{"compound": "rhombohedral bismuth telluride", "space_group": "R-3m, #166", "system": "As substituting for Te, Wyckoff position 6c, coordinated by 3 Bi and 2 Te at 3.36 Å on average", "method": "HSE06 hybrid DFT", "minimum As–Te interatomic distance in charge state +1 [angstrom]": 2.63, "As off-site displacement, q = +1 [angstrom]": 0.60}
{"compound": "tellurantimony (antimony telluride)", "system": "As in an interstitial position", "method": "r2SCAN+rVV10", "minimum As–Te interatomic distance in charge state +3 [angstrom]": 2.86}